According to PBEsol on r2SCAN+rVV10 geometries, perovskite BaTiO3 with 1 Ca for Ba and 1 Zr for Ti in 8 formula units (one quasi-random cell, stress-free, space group R3m, pseudocubic axes a ≤ b ≤ c) (remark: not checked against measurements) has an average a-axis dynamical effective charge of oxygen of -2.95 e, a bb component of the Born effective charge tensor averaged over O sites of -2.95 e and an avg. O Born effective charge (BEC, cc component) of -2.95 e.